DFT results

Formula  Symmetry  Theory  Result
Lu2AsTe  P-3m1  HISS+SOC  calculated band gap 0.0 eV
ZnTeSe2  C2/m, No. 12  rev-vdW-DF2  density 6.077 g/cm³; lattice constant a 7.045 Å; lattice constant b 3.992 Å; lattice constant c 7.606 Å; β of the conventional cell 116.3 °